| compound | theory | smallest cross-interface atomic separation [Å] | interfacial dipole [eV] |
|---|---|---|---|
| cubic NbN(100)/orthorhombic SrH2(001) interface | r2SCAN+rVV10 | 1.97 | 1.85 |